Formula & Symmetry & System & Theory & Remark & Energy relative to the R3m order with 50% unlike pairs [meV/atom] \\
\hline
LaY$_3$Zn$_3$Ga & R$\bar{3}$m & ordered R$\bar{3}$m structure with 50% unlike-atom pairs & BEEF-vdW & doubtful: it includes the strain energy of another functional's geometry & -4.650 \\